compound & space group & case & functional & result \\
\hline
Na2PdH4 & I4/mmm & at 300 K & DFT-r2SCAN & 50% quantile of the κ$_{L}$-weighted phonon frequency distribution for a 100 nm grain size 70 cm-1; 90% quantile of the κ$_{L}$-weighted phonon frequency distribution for a 100 nm grain size 156 cm-1 \\
Ca$_{2}$Ge$_{3}$O$_{8}$ & C2/m, no. 12 & at a temperature of 600 K & DFT-r2SCAN & 100 × F$_{cubic}$/F$_{harmonic}$ at classical thermal displacements 18; percentage contribution of four-phonon processes to the scattering of heat-carrying phonons 11; coherence contribution to lattice thermal conductivity in percent 19 \\
Bi$_{2}$CaO$_{4}$ & C2/m, no. 12 & hole carriers & r2SCAN+SOC & Seebeck coefficient α for a doping density of 1e+18/cm³ at 900 K 845 μV K⁻¹; Seebeck coefficient α for a doping density of 1e+19/cm³ at 900 K 646 μV K⁻¹; Seebeck coefficient α for a doping density of 1e+20/cm³ at 900 K 448 μV K⁻¹; Seebeck coefficient α for a doping density of 1e+21/cm³ at 900 K 252 μV K⁻¹ \\
AuInZr$_{6}$ & Pm$\bar{3}$, no. 200 & - & PBEsol+SOC & Δ$_{SC}$ 0.047 meV; London penetration depth λ$_{L}$ 71 nm; ξ 1000 nm; γ (with electron-phonon mass enhancement) 22 mJ/(K² mol of formula units); D(E$_{F}$) including both spins 0.85 per eV per atom; intraband plasma frequency Ω$_{p}$ 3.3 eV \\
Ag$_{2}$GeMgS$_{4}$ & Pmn2$_{1}$, no. 31 & - & r2SCAN+SOC & intrinsic electrical conductivity divided by the relaxation time at 900 K 0.00054 ×10¹⁸ per Ω m s \\
chalcopyrite ZnSnP2 & I-42d & P 2p core level, reference: CoP, in space group 62 & DFT-r2SCAN & VBM-referenced binding energy (BE) 128.03 eV; shift in binding energy -1.47 eV; initial-state shift -1.82 eV; core-hole screening contribution to the binding energy shift 0.35 eV \\
C$_{3}$HfZr$_{2}$ & P$\bar{3}$m1, no. 164 & - & PBEsol+SOC & highest phonon energy ħω_max 84 meV \\
BBa$_{3}$PS$_{7}$ & Pnma, no. 62 & - & r2SCAN+rVV10 & r.m.s. amplitude of vibration of phosphorus parallel to the a axis at 298 K 0.101 Å; √⟨u_b²⟩ of P at 298 K 0.096 Å; root mean square atomic displacement (P, ∥ c, 298 K) 0.102 Å; r.m.s. amplitude of vibration of sulfur parallel to the a axis at 298 K 0.130 Å; √⟨u_b²⟩ of S at 298 K 0.121 Å; root mean square atomic displacement (S, ∥ c, 298 K) 0.121 Å \\